1. gaseous BeBr2, name: beryllium dibromide: ωB97X-D3(BJ) harm. freq. (mode 1/4, ascending) 208 cm^-1, harm. freq. (mode 2/4, ascending) 210 cm^-1, harm. freq. (mode 3/4, ascending) 241 cm^-1, harm. freq. (mode 4/4, ascending) 1013 cm^-1
2. the gas-phase ligand exchange WF6 + SiCl4 → WClF5 + SiCl3F: transition-state theory with Eckart tunneling on r2SCAN-D4//ωB97X-D3(BJ) (remark: not checked against measurements) log10 of the high-pressure-limit rate constant (cm³ molecule⁻¹ s⁻¹) at 100 °C -33.3, log10 of the high-pressure-limit rate constant (cm³ molecule⁻¹ s⁻¹) at 200 °C -29.3, log10 of the high-pressure-limit rate constant (cm³ molecule⁻¹ s⁻¹) at 300 °C -26.7, log10 of the high-pressure-limit rate constant (cm³ molecule⁻¹ s⁻¹) at 400 °C -24.9